When gaseous SnCl3(OtBu) (name: (tert-butoxo)trichlorotin) is calculated with binary-encounter-Bethe (BEB) theory on G0W0 levels//ωB97X-D3(BJ) (remark: not checked against measurements), the σ_ion (total, electron impact, 100 eV) is 25.3 Å², the σ_ion (total, electron impact, 200 eV) is 19.8 Å², the σ_ion (total, electron impact, 500 eV) is 11.5 Å² and the σ_ion (total, electron impact, 1000 eV) is 6.91 Å².

When the reaction Cu(hfac)(cod)(g) + 8/3 NH3(g) → Cu(s) + cod(g) + 3/2 C2H2(g) + 2 CO(g) + 4/3 N2(g) + 6 HF(g) (cod: 1,5-cyclooctadiene, hfac: hexafluoroacetylacetonate) is calculated with optB88-vdW//rev-vdW-DF2 (remark: this method missed its lab check, putting depositions too far uphill), the ZPE-uncorrected reaction energy (electronic energies only) is 4.53 eV, the Gibbs free energy change at 200 °C for gaseous reactants and products each at 1 bar is -2.19 eV, the Gibbs free energy change at 300 °C for gaseous reactants and products each at 1 bar is -3.45 eV and the Gibbs free energy change at 400 °C for gaseous reactants and products each at 1 bar is -4.71 eV.

We ran r2SCAN on a silicon vacancy near the interface of HfO2/SiO2 on Si0.5Ge0.5(001) coherently strained to Si (7.4 Å into the Si0.5Ge0.5 from interface 1, the upper (001) face of Si0.5Ge0.5 against SiO2, at a site bonded to 4 Si, Fermi level at the VBM of Si0.5Ge0.5, against Si) (remark: one site in one model; a nearby site is lower; a lower state of another sort isn't counted; not checked against measurements) and found that its formation energy, charge state 0 is 3.63 eV.

When SiMe3Cl adsorbed on fluorinated anatase TiO2(001), with 4.7 terminal F per nm² (coverage 0.78 × 10¹⁴ cm⁻², molecular state) is calculated with HSE06-D3//r2SCAN+rVV10 (remark: not checked against measurements; the real surface's reconstruction is left out; at best metastable, as a reacted form is lower in r2SCAN+rVV10), the E_ads (negative for stable adsorption) is -0.53 eV.

We ran LAK on r2SCAN geometries on an O atom (bonded to 2 In and 2 Ga; 2.70 Å from the defect) at interstitial H (charge -1; as a hydroxyl; nearest metals Ga at 2.4 Å, Ga at 2.5 Å, In at 2.6 Å, Ga at 2.7 Å and In at 2.9 Å) in amorphous In-Ga-Zn oxide (In:Ga:Zn = 2:3:1) (remark: such values missed their lab check; a learned potential made the glass; it may ionize in a larger cell; metals trap two of the electrons, and in HSE06 such forms are almost never as stable as charge +1; the sign means little, as η is near 1) and found that its ¹⁷O C_Q is 2.95 MHz.

We ran B3LYP-D4/C-PCM on the second transition state in the aqueous cleavage of the Si-O bond of Si(CH3)(OH)2-OSi(OH)3 (a cluster model of a low-k organosilicate) by HO2⁻ (keeping its O-O bond) (3 further explicit waters, etchant at 1 mol/L, associative path; at this point: Si-O breaks and H transfer) and found that its interatomic distance r(Si-O) for the bond to the departing group is 2.316 Å and its imaginary frequency magnitude is 157 1/cm.

We ran DD-r2SCAN on a Sb substitutional on Al (Sb_Al) in rhombohedral lanthanum aluminate (lowest-energy configuration for each charge state) (remark: rough, as the host's stress is far from linear; not checked against measurements) and found that its relaxation volume of the defect with charge 0 is 23.1 Å^3, its slope of the defect formation energy versus biaxial strain in the (001) plane (tensile positive) for charge state 0 is -693 meV/% and its formation energy change per unit tensile strain under [100] uniaxial stress, defect charge 0 is -163 meV/%.

We ran PBEsol ΔSCF on r2SCAN+rVV10 geometries on an N atom (bonded to 2 C and Zr; one of 2 alike) of intact adsorbed Zr(NMe2)4 on hydroxylated monoclinic ZrO2(-111) surface (4.5 bridging OH/nm²) (adsorption density 0.75 nm⁻²) (remark: not checked against measurements; a bond of the surface opens) and found that its change in N 1s binding energy from that of N bonded to 2 C and Zr in tetrakis(dimethylamino)zirconium vapour is -0.55 eV.